| Compound | Symmetry | Method | Remark | Maximum zone-center phonon frequency (no LO-TO splitting) [cm⁻¹] |
|---|---|---|---|---|
| Zr3TaO3NS4 | P21 | DFT-r2SCAN | without LO-TO splitting | 764 |
| Nb3Sb3O13 | Cm | DFT-HSE06 | without LO-TO splitting | 928 |
| yttrium dititanate (Y2Ti2O7) | P21 | DFT-r2SCAN | without LO-TO splitting | 817 |
| HfTeO4 | Pca21 | r2SCAN+D4 | without LO-TO splitting | 780 |
| TiZnCuCsSe4 | Ama2 | HSEsol | without LO-TO splitting | 389 |
| WLiSbO6 | R3 | DFT-r2SCAN | without LO-TO splitting | 938 |
| LiSc(OCN)2(OH)2 | Cm | DFT-HSE06 | without LO-TO splitting | 3823 |
| strontium magnesium zinc oxide (SrMgZn2O4) | Pmn21 | DFT-r2SCAN | without LO-TO splitting | 595 |
| yttrium iridium selenide (YIrSe3) | Pnma | HSE06+D3 | without LO-TO splitting | 268 |
| bismuth indate (BiInO3) | Pnma | r2SCANh | without LO-TO splitting | 578 |
| V7SbO20 | P1 | r2SCAN+rVV10 | without LO-TO splitting | 986 |
| TiAcLuRaO6 | F-43m | PBE0 | without LO-TO splitting | 786 |